{"compound": "YTa3Se6", "space_group": "P6322", "method": "r²SCAN shifted to the HSE06 gap+SOC", "computed onset above band gap [eV]": 0.64, "onset of direct absorption at 10 per μm [eV]": 1.75, "direct absorption at 589 nm [per μm]": 32, "efficiency of an ideal solar cell 0.5 μm thick by direct absorption [%]": 14.5}
{"compound": "Rb2MnBr4", "space_group": "P21/m", "method": "HSE06 hybrid DFT", "computed least direct gap [eV]": 4.81}
{"compound": "Ga2Se3", "space_group": "P6122", "method": "r²SCAN+rVV10", "electrons per atom (filled shells, Ga 4s)": 1.0, "band centre from the valence band top (filled shells, Ga 4s) [eV]": -7.24, "electrons per atom (filled shells, Ga 4p)": 1.7, "electrons per atom (filled shells, Se 4p)": 4.4, "band centre from the valence band top (filled shells, Se 4p) [eV]": -2.72}
{"compound": "SrLaFe2O6", "space_group": "R32", "method": "r²SCAN+U", "states at the Fermi level per eV per atom of its element (Sr 4d)": 0.002, "states at the Fermi level per eV per atom of its element (La 5d)": 0.004, "states at the Fermi level per eV per atom of its element (La 4f)": 0.004, "states at the Fermi level per eV per atom of its element (Fe 3d)": 0.12, "states at the Fermi level per eV per atom of its element (O 2p)": 0.13}
{"compound": "Bi5CoFe4O15", "space_group": "P1", "method": "r²SCAN+U", "bulk modulus [GPa]": 78}
{"compound": "Sc4Ru3Ag", "space_group": "P4/mmm", "method": "r2SCAN meta-GGA", "mean Bader basin volume (Sc) [Å³]": 10.4, "mean Bader basin volume (Ru) [Å³]": 24.0, "mean Bader basin volume (Ag) [Å³]": 22.4}
{"compound": "NaTc12Br25", "space_group": "P-1", "method": "r²SCAN+rVV10", "mean electron mass [electron masses]": 4.10}
{"compound": "Ba4Fe3O10", "space_group": "Cmce", "method": "r²SCAN+U", "effective density of valence states at 300 K [per cm³]": 6.4e+20, "distance to the next valence band of its spin [eV]": 0.00, "distance to the valence top of the other spin [eV]": 0.71}
{"compound": "HfMnCo2", "space_group": "Fm-3m", "method": "r2SCAN meta-GGA", "absorption of a small sphere in water (400 to 700 nm) [μm²/μm³]": 9.4, "absorption of a small sphere in water (700 to 1350 nm) [μm²/μm³]": 6.3}
{"compound": "C9H10N4O2S", "space_group": "P-1", "method": "r²SCAN+rVV10", "energy of formation [eV per atom]": -0.07}
{"compound": "AlTe", "space_group": "R-3m", "method": "r²SCAN+rVV10", "elastic constant (C11) [GPa]": 73.5, "elastic constant (C12) [GPa]": 20.4, "elastic constant (C13) [GPa]": 8.7, "elastic constant (C33) [GPa]": 29.6, "elastic constant (C44) [GPa]": 8.8, "elastic constant (C14) [GPa]": 0.5}
{"compound": "K3SbSe3S", "space_group": "R3c", "method": "r²SCAN+rVV10", "quadrupole coupling size (S) [MHz]": 33.8, "highest NQR line (S) [MHz]": 16.9}
{"compound": "KCaCrO4", "space_group": "P21/m", "method": "HSE06 hybrid DFT", "computed band gap [eV]": 2.24}
{"compound": "C6H5Cl2NaO4S", "space_group": "P21/c", "method": "r²SCAN+rVV10", "quadrupole coupling size (S) [MHz]": 1.31, "highest NQR line (S) [MHz]": 0.668}
{"compound": "La3Ru8B6", "space_group": "Fmmm", "method": "r2SCAN meta-GGA", "resistivity times mean free path along worst axis [×10⁻¹⁶ Ω m²]": 20.1}
{"compound": "Sm2SCl4", "space_group": "C2/c", "method": "HSE06 hybrid DFT", "remark": "4f levels left out", "computed band gap [eV]": 4.59}